First-principles data

Ho$_{3}$O$_{4}$I (space group Cmcm) by r2SCAN => volume 17.5 Å3/atom
La$_{2}$Cu$_{15}$Al$_{2}$ (space group R$\bar{3}$m) by anisotropic Eliashberg theory in PBEsol => superconducting critical temperature T$_{c}$ (anisotropic Migdal–Eliashberg) 0.9 K
Ta4Nb4W (space group I4/mmm) by r²SCAN, with independent particles => film k at 365 nm 2.96, film RI at 365 nm 2.84
CsLaCdTe3 (space group Cmcm) by r²SCAN+rVV10 => κ$_{L}$ along a at 300 K (BTE, r2SCAN) 1.33 W m-1 K-1, κ$_{L}$ along b at 300 K (r2SCAN, phonon BTE) 0.38 W m-1 K-1, lattice thermal conductivity along [001] at 300 K obtained by solving the BTE with r2SCAN force constants 0.84 W m-1 K-1, phonon mean free path at 50% cumulative lattice thermal conductivity at 300 K (BTE, r2SCAN) 13.2 nm, isotope-pure κ$_{ph}$ at T = 300 K, averaged over directions (BTE, r2SCAN) 0.85 W m-1 K-1, four-phonon (4ph) share of scattering among the phonons responsible for heat transport at 300 K from the Peierls–Boltzmann equation in r2SCAN 14.3 %
CdGaON (space group Pmn2$_{1}$) by a fit to the RPA's screening (on r²SCAN's bands) => inverse range of the dielectric screening 1.37 Å⁻¹
Al8Si (space group I4/mmm) by r2SCAN => density ρ 2.88 g/cc, energy above the convex hull of competing phases 64 meV per atom, cohesive energy (E$_{coh}$) 3.65 eV atom⁻¹, N(E$_{F}$) 0.38 per eV per atom
CdSnGeAsP (space group P1) by r2SCAN => electron-phonon coupling strength calculated with r2SCAN at a hole concentration of 0.1 per atom 0.31, ω$_{log}$ (r2SCAN, 0.1 holes/atom) 11.2 meV, T$_{c}$ (anisotropic, r2SCAN, 0.1 holes/atom) 0.0 K, superconducting T$_{c}$ at 0.1 holes/atom (r2SCAN) 0.0 K
cubic perovskite barium tin oxide by r²SCAN0 => static ε$_{r}$ 16.5 [measured: static permittivity 20 (perovskite, ceramic, 293 K, at 1 MHz)]
HgZnTe2 (space group P-4m2) by r²SCAN+rVV10 => LTC in the direction of easiest heat flow at 300 K from the phonon Boltzmann equation at the r2SCAN level 1.68 W m-1 K-1
potassium aluminum molybdate (0001) (space group P$\bar{3}$m1) by r2SCAN (remark: may be polar) => surface energy σ 0.85 J/m2
HgPd$_{2}$Te$_{3}$ (0001) (space group P$\bar{3}$m1) by PBEsol => work function Φ 4.81 eV
Sr$_{3}$AlO$_{4}$F (space group I4/mcm), temperature: 300 by Boltzmann equation in r²SCAN+rVV10 => lattice thermal conductivity (κ$_{xx}$ + κ$_{yy}$ + κ$_{zz}$)/3 at 300 K (r2SCAN, BTE) 2.34 W m-1 K-1, smallest principal value of the lattice thermal conductivity tensor at 300 K from the Boltzmann transport equation with r²SCAN 2.26 W m-1 K-1, anisotropy factor κ$_{lat}$(max)/κ$_{lat}$(min) at T = 300 K from the BTE with the r2SCAN meta-GGA 1.05, average phonon linewidth-to-frequency ratio at 300 K from the Boltzmann transport equation with r2SCAN 4.40 %, wave-like tunneling fraction of the lattice thermal conductivity at 300 K from the Boltzmann transport equation with r2SCAN 19.90 %
RbTlTe (space group Pnma) by Meep, on r²SCAN+U with the gap of HSE06 => extinction ratio of the wire-grid polariser at a wavelength of 365 nm 26.4 dB, pass-axis transmittance of the wire grid at 365 nm 66 %
Zr$_{4}$AsTe$_{5}$ (001) (space group C2/m) by r2SCAN => surface energy σ 0.30 J/m2
HfCoGe (space group Pnma) by r²SCAN, for the best-conducting or the mean polarisation (remark: above a zero of ε1 at 0.38 eV that is too damped to count) => ħω_p of the lowest plasmon (most conductive polarisation or polarisation average) 19.73 eV
La$_{3}$Al$_{2}$O$_{7}$ (102) (space group I4/mmm) by r2SCAN => surface energy σ 1.34 J/m2
BaZnB2O5 (space group C2) by r2SCAN => density ρ 4.26 g/cc, energy above the convex hull of competing phases 4 meV per atom, cohesive energy (E$_{coh}$) 5.93 eV atom⁻¹
NiTi$_{2}$O$_{5}$ (space group C2/c) by r²SCAN+U => thermal-conductivity-weighted median phonon mean free path Λ$_{50}$ at 300 K (Boltzmann transport, r2SCAN with Hubbard U) 39.2 nm, Γ$_{4ph}$/Γ$_{total}$ of heat-carrying phonons at 300 K (r2SCAN+U, BTE) 5.1 %
Ge$_{3}$Te$_{4}$ (space group R$\bar{3}$m), spin-restricted by r²SCAN+rVV10 => volume 27.2 Å3/atom
LuSnSbO$_{6}$ (space group P312) by r²SCAN's bands fitted to HSE06's (with spin-orbit coupling) => SOC-included HSE06 gap of the input bands 4.74 eV
KCu$_{2}$TaSe$_{4}$ (space group Ama2) by r²SCAN+rVV10 => E$_{f}$ -0.83 eV atom⁻¹
Cu2ZnSiSe2S2 (space group Pc), temperature: 600, bands: hse06, carriers: electrons, doping: 19 by phonons at Γ and the response to a field (r²SCAN) => relative permittivity ε$_{r}$ (static, AMSET input) 9.4, effective polar phonon frequency in energy units 34 meV
Fe3NiP2 (space group Pmm2) by r2SCAN => shear modulus μ 96 GPa, Young's modulus E 246 GPa
Tm$_{4}$B$_{3}$C$_{4}$ (space group P$\bar{1}$) by r2SCAN => E$_{f}$ -0.68 eV atom⁻¹
Co6Ge2B (space group Amm2) by r2SCAN => E$_{f}$ -0.03 eV atom⁻¹
potassium tetraselenoantimonate (space group R3c) by perturbation theory (r²SCAN) => electronic dielectric constant supplied to AMSET 4.4
Co$_{20}$Al$_{3}$B$_{6}$ (space group Fm$\bar{3}$m) by r²SCAN+DMFT at 600 K with a fixed double counting => relative change in ρ at one-tenth of the assumed scattering rate 36 %, κ$_{e}$(600 K) from paramagnetic DMFT 14.6 W m-1 K-1
CsPd$_{2}$Sb (space group P4/nmm) by r2SCAN => magnetic moment per atom 0.00 μB/atom
NiInSb (210) (space group F$\bar{4}$3m), spin-restricted by LDA => work function Φ 4.59 eV
Ba$_{3}$Ir$_{2}$O$_{9}$ (space group R$\bar{3}$c) by r2SCAN => density ρ 7.65 g/cc, energy above the convex hull of competing phases -27 meV per atom, cohesive energy (E$_{coh}$) 5.19 eV atom⁻¹
Zn$_{2}$AlO$_{2}$N (space group Cmc2$_{1}$) by r²SCAN+rVV10 => density ρ 5.03 g/cc, energy above the convex hull of competing phases 22 meV per atom, cohesive energy (E$_{coh}$) 4.65 eV atom⁻¹
Pr$_{2}$Dy$_{3}$Si$_{4}$ (30$\bar{2}$) (space group P2$_{1}$/c) by r2SCAN => surface energy σ 1.22 J/m2